Calculated properties

Mg2SiSe4 (Fd-3m) was studied in optPBE-vdW, where its enthalpy of formation equals -0.82 eV per atom.

Cu5Ge (C2/m) (-3.6% biaxial strain in the (100) plane) was studied in GGA-PBEsol, where its atomic volume equals 11.6 Å3/atom.

alpha-PbO2 was studied in HSE, where its calculated band-gap energy equals 0.18 eV. As measured, PbO2 (β, P42/mnm) has an optical gap of 1.7 eV.

Zr2La2O7 pyrochlore (under biaxial strain of +1.2% in the (111) plane) was studied in PET-OMat-S (machine-learned potential), where its strain energy per atom equals 3.740 meV/atom and its mean in-plane stress σ_∥ (positive = tensile) equals 3.352 GPa.

Within N12, CoNi3Fe2 (P3m1) is found to have a net magnetization of 1.36 μB/atom.

WBi2O6 (Aea2, #41) (under biaxial strain of -4.5% in the (001) plane) was studied in r²SCAN (remark: doubtful), where its orientationally averaged effective hole mass (harmonic average) equals 2.879 m0.

Cd3SbBr3 (Pm-3m, #221) was studied in GGA-PBEsol, where its DOS within ~0.2 eV of E_F equals 0.173 states/eV per atom.

Within HSE06+D3, InScTe3 (Cmc2_1, #36) (uniaxially strained by -4.5% along [100]) is found to have a lattice constant a of 4.097 Å, a cell parameter along the b axis of 22.33 Å, a length of lattice vector c of 7.120 Å, a mass per unit volume of 5.531 g/cm³, an average nearest-neighbor distance of 2.789 Å and a shortest center-to-vertex distance in the Te coordination polyhedron of 2.732 Å.

Ga3ZnNi4La2 (P-4m2, #115) was studied in GGA-PBEsol, where its DOS within ~0.2 eV of E_F equals 0.783 states/eV per atom.

Within LDA, W4Nb2C3N3 (P3m1, #156) is found to have a DOS within ~0.4 eV of E_F of 0.274 states/eV per atom.

NaKRbAs (P6_3mc, #186) was studied in PET-MAD-S 1.6 (machine-learned potential), where its atomic volume equals 34.3 Å3/atom.

BaBiSe2F (P4/nmm) was studied in GGA-PBEsol (remark: doubtful: two programs disagree under PBEsol), where its orientationally averaged effective hole mass (harmonic average) equals 0.304 m0.

Within PET-OMat-S (machine-learned potential), Ga5FeOs4 (P4/mmm, #123) (under biaxial strain of -1.6% in the (110) plane) is found to have an atomic volume of 13.7 Å3/atom.

Within HSE, Al5Ir2Nb (I4/mmm, #139) is found to have an enthalpy of formation of -0.81 eV per atom.

As2TeO6 (Aea2, #41) was studied in GGA-PBEsol, where its median energy of optical transitions equals 6.527 eV.

La2Ir3GaSi4 (P-4m2) (at 3 GPa) was studied in r²SCAN, where its lattice constant a equals 4.207 Å, its length of lattice vector c equals 9.978 Å, its mass per unit volume equals 9.745 g/cm³, its average nearest-neighbor distance equals 2.582 Å, its shortest center-to-vertex distance in the La coordination polyhedron equals 3.187 Å and its d_max from La to its first coordination shell equals 3.296 Å.

ScZrCoSi2 (C2/m) was studied in r²SCAN, where its lattice constant a equals 9.858 Å, its cell parameter along the b axis equals 3.901 Å, its length of lattice vector c equals 9.394 Å, its mass per unit volume equals 5.265 g/cm³, its average nearest-neighbor distance equals 2.460 Å and its lattice angle β of the conventional cell equals 118.7 °.

Pt3RuGeSi3 (R3, #146) was studied in GGA-PBEsol, where its enthalpy of formation equals -0.48 eV per atom.

Within HISS, PbY2C (P6_3/mmc, #194) (lattice parameters set to Y2SnC values) is found to have a calculated band-gap energy of 0.00 eV.

Within GGA-PBEsol, Sc3AsS3 (P2_1/m, #11) is found to have a mass per unit volume of 3.667 g/cm³, an average nearest-neighbor distance of 2.527 Å, a lattice constant a of 7.164 Å, a cell parameter along the b axis of 3.770 Å, a length of lattice vector c of 10.41 Å and a lattice angle β of the conventional cell of 99.88 °.

Within rev-vdW-DF2, Sb2S2Se (R-3m, #166) is found to have an atomic volume of 25.2 Å3/atom.

Cr2S3Se (P3m1) (+1% biaxial strain in the (0001) plane, other dimensions held) was studied in PET-OMat-S+D3(BJ) (machine-learned potential), where its strain energy per atom equals 2.471 meV/atom and its mean in-plane stress σ_∥ (positive = tensile) equals 2.434 GPa.

Cd2ZnBe2SSe4 (Cc, #9) (ordered P1 structure with 58% unlike-atom pairs) was studied in r²SCAN, where its enthalpy of formation equals -0.81 eV per atom.

CuNpCsS3 (Cmcm, #63) (uniaxially strained by +2% along [010]) was studied in GGA-PBEsol, where its net magnetization equals 0.50 μB/atom.